Simulation summary

| Compound | System | Theory | ²⁵Mg quadrupolar coupling constant CQ [MHz] | Integrated spin magnetization in the atom's Voronoi volume [electrons] |
|---|---|---|---|---|
| periclase (magnesium monoxide) | manganese substituting for magnesium, charge +1, spin 2, about D4h symmetry, nucleus: Mg with 6 O at 2.07 to 2.12 Å, 2.99 Å from the atom with the most spin, mean of 4 alike | r2SCAN on HSE06 geometries | 1.12 | 0.002 |